{"compound": "ordered W0.5Mo0.5Se2", "system": "sheet", "method": "PBEsol", "ionization potential [eV]": 5.3}